When an O atom (of a hydroxyl; neighbours Zn at 2.07 Å (which has 5 O), In at 2.09 Å (4 O); H at 0.968 Å; 0.97 Å from the defect) at an O vacancy holding two H (charge +2; as one H on metal and a hydroxyl; the missing O was bonded to 2 In, 1 Ga and 1 Zn; nearest metals Zn at 2.0 Å, Ga at 2.1 Å, In at 2.6 Å, In at 2.7 Å and Ga at 3.3 Å) in low-density a-InGaZnO$_{4}$ (ρ = 4.75 g/cm³) is calculated with LAK on r2SCAN geometries (remark: such values missed their lab check; a learned potential made the glass), the quadrupole coupling C_Q of ¹⁷O is 7.44 MHz and the field-gradient asymmetry η is 0.71.